formula & case & method & remark & result \\
\hline
hydrogenated amorphous silicon carbonitride (SiCN:H) with 39% H (modelled as Si36N22C28H54) & reaction Si-C + HBr → Si-Br + H-C of one molecule with one Si-C bond, at one 1.92 Å bond picked for a low transition state, with the attacked Si bonded to 2 N and 2 C, and the leaving C to 1 H and 3 Si at angles of 93°, 102° and 146° to the bond, at the transition state & r2SCAN+rVV10 & the glass is a bond-switching model; the highest of 2 saddles & imaginary wavenumber ν̃‡ with the spectator glass atoms fixed 637 cm⁻¹; leaving-group distance d(Si–C_lg) at the attacked Si 1.98 Å; distance of the molecule's bromine atom from the attacked silicon atom 3.56 Å; distance between the Br of the molecule and the transferred H 1.66 Å; r(leaving C···transferred H) 1.56 Å \\
amorphous SiBCN with 8% H (modelled as Si28B24N54C8H10) & reaction B-N + H2O → B-OH + H-N of one molecule with one B-N bond, at one 1.45 Å bond picked for a low transition state, with the attacked B bonded to 3 N, and the leaving N to 1 H and 2 B at angles of 104° and 118° to the bond, at the transition state & r2SCAN+rVV10 & the glass is a bond-switching model; the attacked bond doesn't fully break & imaginary wavenumber ν̃‡ with the spectator glass atoms fixed 1350 cm⁻¹; leaving-group distance d(B–N_lg) at the attacked B 1.55 Å; distance of the molecule's oxygen atom from the attacked boron atom 1.63 Å; distance between the O of the molecule and the transferred H 1.19 Å; r(leaving N···transferred H) 1.39 Å \\
amorphous SiO2 & reaction Si-O + CH3OH → Si-OCH3 + H-O of one molecule with one Si-O bond, at one 1.64 Å bond picked for a low transition state, with the attacked Si bonded to 4 O, and the leaving O to 2 Si at an angle of 128° to the bond, at the transition state & r2SCAN+rVV10 & a learned potential made the glass & imaginary wavenumber ν̃‡ with the spectator glass atoms fixed 727 cm⁻¹; leaving-group distance d(Si–O_lg) at the attacked Si 2.02 Å; distance of the molecule's oxygen atom from the attacked silicon atom 1.73 Å; distance between the O of the molecule and the transferred H 1.10 Å; r(leaving O···transferred H) 1.33 Å \\
Si40C44H60 model of a-SiC:H at 42 at% H & reaction Si-H + HCl → Si-Cl + H2 of one molecule with one Si-H bond, at one 1.48 Å bond picked as typical, with the attacked Si bonded to H at 1.48, C at 1.92, C at 1.93 and C at 2.03 Å, and the leaving H to 1 Si, at the transition state & r2SCAN+rVV10 & the glass is a bond-switching model & imaginary wavenumber ν̃‡ with the spectator glass atoms fixed 161 cm⁻¹; leaving-group distance d(Si–H_lg) at the attacked Si 2.27 Å; distance of the molecule's chlorine atom from the attacked silicon atom 3.21 Å; distance between the Cl of the molecule and the transferred H 2.06 Å; distance d between the departing hydrogen and the hydrogen being transferred 0.77 Å \\